Simulation summary

barium lanthanum tin telluride (BaLa2SnTe2) (#63); r2SCAN; B0 45 GPa